When the (100) surface of La2Ir2Cu [Immm] (8.6 Å film) is calculated with optB88-vdW (remark: doubtful: it includes the strain energy of another functional's geometry), the surface energy is 1.44 J/m^2.
We ran DFT-r2SCAN on the (100) face of AlIr$_2$SrTa [I$\bar{4}$m2] (8.4 Å film) and found that its surface energy is 1.58 J/m^2.
We ran DFT-PBEsol on the (110) face of Sc$_8$Y [I4/mmm] (20.7 Å film) and found that its surface energy is 1.27 J/m^2.
We ran PET-OMat-S (machine-learned potential) on the (11$\bar{2}$0) face of Mo$_2$NiRu$_3$ [P3m1] (5.4 Å film) and found that its surface energy is 2.58 J/m^2.
When the (110) face of CuLaY$_2$ [P4/mmm] (7.4 Å film) is calculated with MACE-MPA-0 (machine-learned potential), the surface energy is 0.77 J/m^2.
We ran DFT-r2SCAN on the (10$\bar{1}$1) face of Ta$_2$W [P$\bar{3}$m1] (9.2 Å film) and found that its surface energy is 3.49 J/m^2.
We ran r2SCAN+SOC on the (11$\bar{2}$0) face of IrSr$_2$Zn [R3m] (6.5 Å film) (remark: doubtful: it includes the strain energy of another functional's geometry) and found that its surface energy is 0.78 J/m^2.
When the (100) face of BaIn$_2$IrPd [P4/nmm] (4.7 Å film) is calculated with DFT-r2SCAN, the surface energy is 0.68 J/m^2.
We ran DFT-r2SCAN on the (11$\bar{2}$0) face of CrMoN$_4$Ta$_2$ [P$\bar{6}$m2] (5.7 Å film) and found that its surface energy is 1.90 J/m^2.
When V (bcc, Im-3m) is measured, the mean surface energy is 2.5 J/m². When the (111) face of body-centered cubic V (16.2 Å film) is calculated with WC (remark: doubtful: it includes the strain energy of another functional's geometry), the surface energy is 2.90 J/m^2.
When the (100) surface of SrPtCuAs2 [P4/nmm] (6.5 Å film) is calculated with DFT-r2SCAN, the surface energy is 0.87 J/m^2.
We ran vdW-DF3-opt1 on the (001) face of BaSe$_3$ [Cmcm] (5.8 Å film) (remark: doubtful: it includes the strain energy of another functional's geometry) and found that its surface energy is 0.31 J/m^2.
When the (100) face of NiS$_2$ [Pnnm] (4.5 Å film) is calculated with DFT (LDA) (remark: doubtful: it includes the strain energy of another functional's geometry), the surface energy is 1.01 J/m^2.
We ran PET-MAD-S 1.6 (machine-learned potential) on the (11$\bar{2}$0) face of Al$_6$Cu$_3$Rh [P3m1] (4.1 Å film) and found that its surface energy is 1.44 J/m^2.
When the (100) face of CN$_2$Na$_2$ [C2/m] (14.2 Å film) is calculated with DFT (LDA) (remark: doubtful: it includes the strain energy of another functional's geometry), the surface energy is 0.73 J/m^2.
We ran r2SCAN+rVV10 on the (110) surface of Ga2V2O7 [C2/m] (4.9 Å film) and found that its surface energy is 1.09 J/m^2.